Formula & Symmetry & Theory & Unsigned quadrupole coupling constant (QCC) of S [MHz] & Highest-frequency S NQR line [MHz] \\
\hline
C10H15LiO2S & P-1 & r²SCAN+rVV10 & 26.6 & 13.4 \\